crystal  space group  theory  energy of mixing from B4AlSb5 and B4AlAs5 in the Cm structure [meV/atom]
B4AlSb3As2  No. 44  DFT-PBE  30.84